First-principles data

the reaction Al(acac)(CH3)* → Al(CH3)* + acac* on Al-terminated θ-CuAl2(001) (acac: acetylacetonate) was studied in rev-vdW-DF2 (remark: this method missed its lab check; the surface itself rearranges), where its activation barrier from the adsorbed reactant equals 1.20 eV.

the elementary step Co(cyclo[CCHCHCHCH])* → Co* + cyclo[CCHCHCHCH]* over CoAl(110) with mixed Al/Co termination was studied in r2SCAN+rVV10//rev-vdW-DF2 (remark: the same calculation in rev-vdW-DF2 missed its lab check; the energy of spin polarization is rev-vdW-DF2's; the saddle has no imaginary mode on a rigid slab; may be too high, as its change with spin is borrowed; the slab's lower magnetic state isn't used), where its activation barrier from the adsorbed reactant equals 1.12 eV.

the reaction CH2C(CH)NC(CH3)NC(CH2)CH2* → CH2C(CH2)NC(CH3)NCCH2* + CH* on Ni-terminated δ-Ni2Si(100) (axes b < a < c) was studied in RPBE//rev-vdW-DF2, where its activation barrier from the adsorbed reactant equals 1.33 eV.

the reaction AlH(acac)* → AlH* + acac* on Cu(111) (acac: acetylacetonate) was studied in optB88-vdW//rev-vdW-DF2 (remark: the same calculation in rev-vdW-DF2 missed its lab check), where its activation barrier from the adsorbed reactant equals 2.07 eV.

the ring cleavage of cyclo[BBB]* to give BBB* on the (211) facet of Rh was studied in r2SCAN+rVV10//rev-vdW-DF2 (remark: the same calculation in rev-vdW-DF2 missed its lab check; the saddle has no imaginary mode on a rigid slab; the barrier may be too low, as DFT didn't follow the whole path; the slab's lower magnetic state isn't used), where its activation barrier from the adsorbed reactant equals 0.10 eV.

Within optB88-vdW//rev-vdW-DF2, the rearrangement of Hf(NH2)Cl3* into Hf(HCl)(NH)Cl2* on the Hf/N termination of HfN(100) (remark: the same calculation in rev-vdW-DF2 missed its lab check; the program warned about an electronic state) is found to have an activation barrier from the adsorbed reactant of 3.04 eV.

SiH2CH2CHCH2(ads) → SiHCH2CHCH2(ads) + H(ads) on CoSi2(110) with mixed Co/Si termination was studied in RPBE//rev-vdW-DF2, where its activation barrier from the adsorbed reactant equals 0.40 eV.

Within rev-vdW-DF2, the reaction MoCp(CO)2* → Mo(CO)2* + (Cp)* on Mo(321) (remark: this method missed its lab check; the saddle has no imaginary mode on a rigid slab; the barrier may be too low, as DFT didn't follow the whole path; the saddle is mainly another motion than the bond's breaking) is found to have an activation barrier from the adsorbed reactant of 0.32 eV.

Within rev-vdW-DF2, the elementary step cyclo-C5* → CCCCC* on the Ru(0001) surface (ring-C5: a ring of bare carbon atoms) (remark: this method missed its lab check) is found to have an activation barrier from the adsorbed reactant of 0.35 eV.

Within rev-vdW-DF2, the reaction Mo((CH3)3CN)2(NH)* → Mo((CH3)3CN)2N* + H* on Mo/N-terminated β-Mo2N(001) (remark: this method missed its lab check; the program warned about an electronic state) is found to have an activation barrier from the adsorbed reactant of 1.15 eV.

the reaction MoO2* → MoO* + O* on Si-terminated Mo3Si(110) was studied in rev-vdW-DF2 (remark: this method missed its lab check), where its activation barrier from the adsorbed reactant equals 1.22 eV.

Within r2SCAN+rVV10//rev-vdW-DF2, the elementary step CHCHC* → CHCC* + H* over the silicon-terminated (021) facet of C49-phase TiSi2 (axis convention a < c < b) (remark: the same calculation in rev-vdW-DF2 missed its lab check; a much lower path may exist) is found to have an activation barrier from the adsorbed reactant of 1.60 eV.

Within rev-vdW-DF2, the surface dissociation step NHNH(ad) → 2 NH(ad) on nickel(111) (remark: this method missed its lab check) is found to have an activation barrier from the adsorbed reactant of 0.46 eV and an energy of the transition state relative to the gas-phase reactant of -1.49 eV.

Within optB88-vdW//rev-vdW-DF2, the splitting of adsorbed SiBr2Cl into adsorbed SiBrCl and one bromine adatom on the silicon-terminated (10-11) plane of hexagonal MoSi2 (remark: the same calculation in rev-vdW-DF2 missed its lab check; the surface itself rearranges) is found to have an activation barrier from the adsorbed reactant of 0.14 eV.

the reaction RuH2(PF3)4* → RuH(PF3)4* + H* on Ru/Si-terminated CsCl-type RuSi(110) was studied in RPBE//rev-vdW-DF2 (remark: the reactant is unbound in this method, so this means little), where its activation barrier from the adsorbed reactant equals 0.34 eV.

the elementary step AlBr2I* + * → AlBrI* + Br* on Al3Ta(110) with Al termination was studied in rev-vdW-DF2 (remark: this method missed its lab check), where its activation barrier from the adsorbed reactant equals 0.40 eV and its energy of the transition state relative to the gas-phase reactant equals -2.13 eV.

N2H4(a) → NH2NH(a) + H(a) on the Ir(111) facet was studied in RPBE//rev-vdW-DF2, where its activation barrier from the adsorbed reactant equals 0.72 eV and its energy of the transition state relative to the gas-phase reactant equals -0.02 eV.

AlH3(ads) → AlH2(ads) + H(ads) on IrAl(110) with mixed Al/Ir termination was studied in rev-vdW-DF2 (remark: this method missed its lab check; a bond is so stretched that an adsorbate may be little more than its pieces), where its activation barrier from the adsorbed reactant equals 0.12 eV.

loss of one I atom from adsorbed WOI3 to the surface, forming WOI2* and I*, on Si-terminated WSi2(112) in the tetragonal phase was studied in r2SCAN+rVV10//rev-vdW-DF2 (remark: the same calculation in rev-vdW-DF2 missed its lab check; the surface itself rearranges; the top lies below the separated reactants or products), where its activation barrier from the adsorbed reactant equals -0.01 eV.

the reaction AlCpCl2* → AlCpCl* + Cl* on Al-terminated Al3Ti(110) was studied in r2SCAN+rVV10//rev-vdW-DF2 (remark: the same calculation in rev-vdW-DF2 missed its lab check), where its activation barrier from the adsorbed reactant equals 0.20 eV and its energy of the transition state relative to the gas-phase reactant equals -1.94 eV.

CH2NH2* dissociation into CH2* + NH2* on the nitrogen-terminated (10-11) surface of ε-TaN was studied in rev-vdW-DF2 (remark: this method missed its lab check), where its activation barrier from the adsorbed reactant equals 1.02 eV.

Within rev-vdW-DF2, the reaction Rh(acac)2* → Rh(acac)* + acac* on Si-terminated MnP-type RhSi(011) (axes b < a < c) (acac: acetylacetonate) (remark: this method missed its lab check) is found to have an activation barrier from the adsorbed reactant of 0.46 eV.

Within optB88-vdW//rev-vdW-DF2, the bond scission of adsorbed SiHCH3 that gives CH3* and SiH* on the Si-terminated (111) surface of NiSi2 (remark: the same calculation in rev-vdW-DF2 missed its lab check) is found to have an activation barrier from the adsorbed reactant of 1.33 eV.

Within optB88-vdW//rev-vdW-DF2, the reaction Co(Me-amd)* → Co* + Me-amd* on Co/Si-terminated CoSi(100) (Me-amd: N,N'-dimethylacetamidinate) (remark: the same calculation in rev-vdW-DF2 missed its lab check) is found to have an activation barrier from the adsorbed reactant of 0.60 eV.